Calculated properties

When TiCoGe (space group P31m) is calculated with PBE, the DOS near E_F (about ±0.4 eV) is 0.764 states/eV per atom, the spin polarization P close to the Fermi level is 4.83 % and the largest atomic spin magnetic moment is 0.222 μB.
We ran PBEsol on a neutral vacancy on the Si sublattice (next to 1 Mo, 1 Nb, 5 Si and 3 W) in NbWMoSi6 (space group #42) (27-atom host supercell) and found that its DOS near E_F (about ±0.4 eV) is 0.387 states/eV per atom.
When HfTa3C4 (space group Pm-3m) is calculated with PBEsol, the DOS near E_F (about ±0.4 eV) is 0.318 states/eV per atom.
When Ti3MoSi2C6 (space group C2) is calculated with r2SCAN+SOC (remark: doubtful: the average over energy may be far from the value at the Fermi level itself, and can even change the other way), the DOS near E_F (about ±0.4 eV) is 0.433 states/eV per atom.